Calculated properties

[PET-OMAD-S (machine-learned potential)] In4SbBi3 [Pmma], Pmma order with 25% unlike pairs: ΔHf = -0.01 eV atom⁻¹